Simulation summary

Calculations on Fe3B in I-42m with BLYP yield a density of states within about 0.4 eV of the Fermi energy of 0.919 states/eV per atom, a spin polarization P close to the Fermi level of -0.37 % and a largest atomic spin magnetic moment of 1.824 Bohr magnetons. With DFT-PBEsol, we obtain for Fe2Co7Pd3 in #8 an average Pd-site bond length (12 nearest neighbors) of 2.610 Å. Calculations on Pd5Al in #123 with DFT-r2SCAN yield a density of states within about 0.2 eV of the Fermi energy of 1.095 states/eV per atom. With PET-MAD-S 1.6 (machine-learned potential), we obtain for LiCu2AgZrSe4 in P-42m (+3% shear strain between [001] and [100]) an E_strained − E_unstrained of 0.724 meV per atom and a stress in shear of 0.353 GPa.